DFT results

Within r²SCAN, the (10-10) surface of TiTa2Fe8Al (P3m1) is found to have a surface energy of 2.57 J/m^2.

Within spin-polarised G0W0@HSE06, Fe9O10 (P-1) is found to have a height of the lowest empty d state above the conduction band bottom from one-shot GW on top of HSE06 of 0.00 eV.

O6 V1 Y3 (Cmc2_1, #36) was studied in HSE06, where its formation energy equals -3.43 eV atom⁻¹.

As2 S1 Sc3 (Immm, #71) was studied in r²SCAN, where its formation energy equals -1.80 eV atom⁻¹.

YMnNi4 (F-43m) was studied in r²SCAN, where its largest atom-resolved magnetic moment equals 4.14 μB, its magnetisation μ0M equals 0.80 T, its absolute spin polarisation at the Fermi level equals 73 % and its lowest energy among non-FM spin configurations, referenced to FM equals 30 meV per magnetic atom.

Within r²SCAN, the (10-12) surface of V2CAs (P63/mmc) is found to have an electron work function of 3.74 eV.

Within AMSET (on r2SCAN's bands), Br1 Cl1 Te1 (P2_1/c, #14) (light: 520, lifetime: 1, gap: HSE06, bands: semilocal) is found to have an electron drift mobility in the PV cell of 9.6 cm2/V·s and a hole mobility in the cell of 1.6 cm2/V·s.

Within HSE06, Ga2 Se2 Te1 (I4_1md, #109) is found to have a theoretical minimum direct energy gap of 2.66 eV and a theoretical band gap including spin-orbit coupling of 2.32 eV.

Within a learned potential (on structures that it relaxed and DFT didn't), umangite (Cu3Se2) (ion: Cu, by: vacancy, directions: 1) is found to have a ML-potential V_Cu hopping barrier E_mig for the easiest percolating pathway of 0.39 eV.

Within r2SCAN+rVV10, As2 Ge1 Te4 (R-3m, #166) (spin-restricted) is found to have a mean atomic volume of 27.5 Å^3/atom.

Fe1 Sb2 Ti4 (I4/mcm, #140) was studied in r2SCAN+DMFT at 600 K with a fixed double counting, paramagnetic, where its DMFT gap in the paramagnetic phase equals 0.0 eV, its DMFT mass enhancement equals 1.35, its Sommerfeld coefficient γ per formula unit from DMFT equals 27.7 mJ/(mol K²), its largest DMFT instantaneous local moment m_inst along the spin quantisation axis equals 1.81 μB and its maximum single-axis long-lived local moment of the paramagnetic phase from DMFT equals 0.39 μB.

Within r2SCAN+rVV10, La2 Sr1 Te4 (I-42d, #122) is found to have a modulus of rigidity (G) of 27 GPa and an E-modulus of 69 GPa.